When Mg-doped m-HfO<sub>2</sub> (space group P21/c), 3.12 cat.% Mg, with 1.56% compensating and 3.12% uncompensated vacancies on the O sites (stress-free, Hf<sub>31</sub>MgO<sub>61</sub> SQS supercell, one configuration) is calculated with DFT-PBEsol (remark: not checked against measurements), the shortest cell edge in the pseudocubic setting is 5.093 Å, the intermediate pseudo-cubic cell parameter is 5.166 Å and the pseudocubic long-axis length is 5.251 Å. When tetragonal ZrO<sub>2</sub>:Sn (P42/nmc, Sn at 6.25% of cations) (-2% biaxial strain relative to the polar phase's (111) plane, lowest-energy orientation for this phase, one Zr<sub>30</sub>Sn<sub>2</sub>O<sub>64</sub> SQS cell) is calculated with DFT-r2SCAN (remark: not checked against measurements; the tetragonal cell has distorted in this method), the shortest cell edge in the pseudocubic setting is 5.124 Å, the intermediate pseudo-cubic cell parameter is 5.131 Å and the pseudocubic long-axis length is 5.314 Å. We ran DFT (LDA) on oxygen-deficient ferroelectric o-phase Hf<sub>0.5</sub>Zr<sub>0.5</sub>O<sub>2</sub> (Pca2_1), uncompensated, O-site vacancy fraction 1.56% (+2% biaxial strain relative to the polar phase's (001) plane, lowest-energy orientation for this phase, one Hf<sub>16</sub>Zr<sub>16</sub>O<sub>63</sub> SQS cell) (remark: not checked against measurements) and found that its shortest cell edge in the pseudocubic setting is 4.925 Å, its intermediate pseudo-cubic cell parameter is 5.097 Å and its pseudocubic long-axis length is 5.301 Å. We ran DFT-r2SCAN on La-doped orthorhombic Pbcn HfO<sub>2</sub> with 6.25% of cation sites doped and charge-compensating O vacancies on 1.56% of O sites (+3% biaxial strain relative to the polar phase's (111) plane, lowest-energy orientation for this phase, one Hf<sub>30</sub>La<sub>2</sub>O<sub>63</sub> SQS cell) (remark: not checked against measurements) and found that its shortest cell edge in the pseudocubic setting is 5.072 Å, its intermediate pseudo-cubic cell parameter is 5.255 Å and its pseudocubic long-axis length is 5.578 Å. We ran r2SCAN+rVV10 on antipolar orthorhombic (Pbca) HfO<sub>2</sub> co-doped with 6.25 cat.% Y and 6.25 cat.% P (stress-free, Hf<sub>28</sub>Y<sub>2</sub>P<sub>2</sub>O<sub>64</sub> SQS supercell, one configuration) (remark: not checked against measurements) and found that its shortest cell edge in the pseudocubic setting is 5.065 Å, its intermediate pseudo-cubic cell parameter is 5.073 Å and its pseudocubic long-axis length is 5.219 Å. When monoclinic (P21/c) Hf0.5Zr0.5O2 with La on 12.5% of the cation sites and F on 6.25% of the anion sites (stress-free, one quasi-random Hf14Zr14La4O60F4 cell) is calculated with DFT-HSE06 (remark: not checked against measurements), the shortest cell edge in the pseudocubic setting is 5.231 Å, the intermediate pseudo-cubic cell parameter is 5.248 Å and the pseudocubic long-axis length is 5.398 Å. When polar o-ZrO<sub>2</sub> with 12.5% of the cations replaced by Gd and 3.12% of the O sites left vacant as compensation (+2% biaxial strain relative to the polar phase's (001) plane, lowest-energy orientation for this phase, one Zr<sub>28</sub>Gd<sub>4</sub>O<sub>62</sub> SQS cell) is calculated with r2SCAN+rVV10 (remark: not checked against measurements), the shortest cell edge in the pseudocubic setting is 5.054 Å, the intermediate pseudo-cubic cell parameter is 5.212 Å and the pseudocubic long-axis length is 5.399 Å. When antipolar orthorhombic (Pbca) HfO2 with Ce on 12.5% of the cation sites (clamped to the polar phase's (001) plane at -2% biaxial strain, in its own lowest orientation, one quasi-random Hf28Ce4O64 cell) is calculated with DFT (LDA) (remark: not checked against measurements), the shortest cell edge in the pseudocubic setting is 4.932 Å, the intermediate pseudo-cubic cell parameter is 5.114 Å and the pseudocubic long-axis length is 5.227 Å. When Tb-doped m-HfO<sub>2</sub> (P21/c), 6.25 cat% Tb, with 1.56% compensating O vacancies (stress-free, Hf<sub>30</sub>Tb<sub>2</sub>O<sub>63</sub> SQS supercell, one configuration) is calculated with DFT-PBEsol (remark: not checked against measurements), the shortest cell edge in the pseudocubic setting is 5.135 Å, the intermediate pseudo-cubic cell parameter is 5.186 Å and the pseudocubic long-axis length is 5.300 Å. When polar orthorhombic (Pca21) HfO2 with Y on 6.25% of the cation sites and compensating vacancies on 1.56% of the O sites (clamped to the polar phase's (001) plane at -2% biaxial strain, in its own lowest orientation, one quasi-random Hf30Y2O63 cell) is calculated with DFT-PBEsol (remark: not checked against measurements), the shortest cell edge in the pseudocubic setting is 4.932 Å, the intermediate pseudo-cubic cell parameter is 5.136 Å and the pseudocubic long-axis length is 5.263 Å. When antipolar orthorhombic (Pbca) Hf<sub>0.5</sub>Zr<sub>0.5</sub>O<sub>2</sub> doped with 3.12 cat.% Be, charge-compensated by oxygen vacancies on 1.56% of the O sites (0% biaxial strain relative to the polar phase's (111) plane, lowest-energy orientation for this phase, one Zr<sub>16</sub>Hf<sub>15</sub>BeO<sub>63</sub> SQS cell) is calculated with DFT-PBEsol (remark: not checked against measurements), the shortest cell edge in the pseudocubic setting is 5.017 Å, the intermediate pseudo-cubic cell parameter is 5.075 Å and the pseudocubic long-axis length is 5.243 Å. When Ga/P co-doped tetragonal Hf<sub>0.5</sub>Zr<sub>0.5</sub>O<sub>2</sub> (P42/nmc) with 6.25% Ga and 6.25% P on the cation sites (stress-free, Hf<sub>14</sub>Zr<sub>14</sub>Ga<sub>2</sub>P<sub>2</sub>O<sub>64</sub> SQS supercell, one configuration) is calculated with DFT-PBEsol (remark: not checked against measurements; the tetragonal cell is distorted, and is tetragonal only on average), the shortest cell edge in the pseudocubic setting is 5.039 Å, the intermediate pseudo-cubic cell parameter is 5.069 Å and the pseudocubic long-axis length is 5.190 Å. We ran r2SCAN+rVV10 on antipolar orthorhombic (Pbca) ZrO<sub>2</sub> co-doped with 6.25 cat.% La and 6.25 cat.% Ta (0% biaxial strain relative to the polar phase's (001) plane, lowest-energy orientation for this phase, one Zr<sub>28</sub>La<sub>2</sub>Ta<sub>2</sub>O<sub>64</sub> SQS cell) (remark: not checked against measurements) and found that its shortest cell edge in the pseudocubic setting is 5.068 Å, its intermediate pseudo-cubic cell parameter is 5.097 Å and its pseudocubic long-axis length is 5.290 Å. When Ca/W co-doped tetragonal ZrO<sub>2</sub> (P42/nmc) with 3.12% Ca and 3.12% W on the cation sites (stress-free, Zr<sub>30</sub>CaWO<sub>64</sub> SQS supercell, one configuration) is calculated with r2SCAN+rVV10 (remark: not checked against measurements), the shortest cell edge in the pseudocubic setting is 5.087 Å, the intermediate pseudo-cubic cell parameter is 5.097 Å and the pseudocubic long-axis length is 5.205 Å. We ran r2SCAN+rVV10 on antipolar orthorhombic (Pbca) Hf<sub>0.5</sub>Zr<sub>0.5</sub>O<sub>2</sub> doped with 6.25 cat.% Ca, charge-compensated by oxygen vacancies on 3.12% of the O sites (-2% biaxial strain relative to the polar phase's (001) plane, lowest-energy orientation for this phase, one Hf<sub>15</sub>Zr<sub>15</sub>Ca<sub>2</sub>O<sub>62</sub> SQS cell) (remark: not checked against measurements) and found that its shortest cell edge in the pseudocubic setting is 4.944 Å, its intermediate pseudo-cubic cell parameter is 5.152 Å and its pseudocubic long-axis length is 5.269 Å. We ran DFT (LDA) on Pca2₁ ZrO<sub>2</sub> (in-plane cell vectors of the polar phase's (011) plane scaled by 0% biaxial strain, own orientation of lowest energy) (remark: not checked against measurements) and found that its shortest cell edge in the pseudocubic setting is 5.016 Å, its intermediate pseudo-cubic cell parameter is 5.030 Å and its pseudocubic long-axis length is 5.213 Å. When Y/W co-doped tetragonal Hf<sub>0.5</sub>Zr<sub>0.5</sub>O<sub>2</sub> (P42/nmc) with 6.25% Y and 3.12% W on the cation sites (stress-free, Zr<sub>15</sub>Hf<sub>14</sub>Y<sub>2</sub>WO<sub>64</sub> SQS supercell, one configuration) is calculated with DFT-PBEsol (remark: not checked against measurements), the shortest cell edge in the pseudocubic setting is 5.072 Å, the intermediate pseudo-cubic cell parameter is 5.093 Å and the pseudocubic long-axis length is 5.165 Å. We ran DFT (LDA) on the polar Pca2₁ phase of Hf<sub>0.5</sub>Zr<sub>0.5</sub>O<sub>2</sub> with 12.5 cat.% Ti (+2% biaxial strain relative to the polar phase's (111) plane, lowest-energy orientation for this phase, one Hf<sub>14</sub>Zr<sub>14</sub>Ti<sub>4</sub>O<sub>64</sub> SQS cell) (remark: not checked against measurements) and found that its shortest cell edge in the pseudocubic setting is 4.984 Å, its intermediate pseudo-cubic cell parameter is 5.017 Å and its pseudocubic long-axis length is 5.237 Å. When polar o-Hf<sub>0.5</sub>Zr<sub>0.5</sub>O<sub>2</sub> with 3.12% of the cations replaced by Zn and 1.56% of the O sites left vacant as compensation (0% biaxial strain relative to the polar phase's (001) plane, lowest-energy orientation for this phase, one Zr<sub>16</sub>Hf<sub>15</sub>ZnO<sub>63</sub> SQS cell) is calculated with DFT-r2SCAN (remark: not checked against measurements), the shortest cell edge in the pseudocubic setting is 5.049 Å, the intermediate pseudo-cubic cell parameter is 5.090 Å and the pseudocubic long-axis length is 5.260 Å. When Mg/Ta co-doped tetragonal Hf<sub>0.5</sub>Zr<sub>0.5</sub>O<sub>2</sub> (P42/nmc) with 3.12% Mg and 6.25% Ta on the cation sites (stress-free, Zr<sub>15</sub>Hf<sub>14</sub>Ta<sub>2</sub>MgO<sub>64</sub> SQS supercell, one configuration) is calculated with DFT (LDA) (remark: not checked against measurements), the shortest cell edge in the pseudocubic setting is 5.009 Å, the intermediate pseudo-cubic cell parameter is 5.011 Å and the pseudocubic long-axis length is 5.105 Å. When titanium-doped ZrO<sub>2</sub>, antipolar orthorhombic phase (Pbca), dopant concentration 12.5% of cation sites (0% biaxial strain relative to the polar phase's (001) plane, lowest-energy orientation for this phase, one Zr<sub>28</sub>Ti<sub>4</sub>O<sub>64</sub> SQS cell) is calculated with DFT-PBEsol (remark: not checked against measurements), the shortest cell edge in the pseudocubic setting is 4.978 Å, the intermediate pseudo-cubic cell parameter is 5.007 Å and the pseudocubic long-axis length is 5.241 Å. When polar orthorhombic (Pca21) HfO2 with Gd on 6.25% of the cation sites and compensating vacancies on 1.56% of the O sites (clamped to the polar phase's (111) plane at +1% biaxial strain, in its own lowest orientation, one quasi-random Hf30Gd2O63 cell) is calculated with r2SCAN+rVV10 (remark: not checked against measurements), the shortest cell edge in the pseudocubic setting is 5.059 Å, the intermediate pseudo-cubic cell parameter is 5.096 Å and the pseudocubic long-axis length is 5.269 Å. We ran r2SCAN+rVV10 on antipolar orthorhombic (Pbca) ZrO<sub>2</sub> co-doped with 6.25 cat.% La and 3.12 cat.% W (stress-free, Zr<sub>29</sub>La<sub>2</sub>WO<sub>64</sub> SQS supercell, one configuration) (remark: not checked against measurements) and found that its shortest cell edge in the pseudocubic setting is 5.071 Å, its intermediate pseudo-cubic cell parameter is 5.118 Å and its pseudocubic long-axis length is 5.282 Å. When tetragonal (P42/nmc) Hf0.5Zr0.5O2 with La on 3.12% of the cation sites and P on 3.12% of the cation sites (stress-free, one quasi-random Hf15Zr15LaPO64 cell) is calculated with DFT-r2SCAN (remark: not checked against measurements; the tetragonal cell has distorted in this method), the shortest cell edge in the pseudocubic setting is 5.097 Å, the intermediate pseudo-cubic cell parameter is 5.099 Å and the pseudocubic long-axis length is 5.234 Å.